Calculated properties

Calculations on Sn-doped InAs (F-43m, 5.6×10²⁰ cm⁻³, 3.12% of As sites substituted) (periodic array of neutral dopants, at the undoped r2SCAN+rVV10 lattice, no spin-orbit coupling) with HSE06 on r2SCAN geometries (remark: not checked against measurements) yield a ⟨E⟩ of the Sn p level in the valence band w.r.t. the valence band top of -0.72 eV, a bottom of the Sn p level in the valence band (above the valence band edge) of -0.72 eV, a top of the Sn p level in the valence band above the valence band edge of -0.72 eV, a filling of the Sn p level in the valence band of 100 % and a share on Sn of the Sn p level in the valence band of 25 %.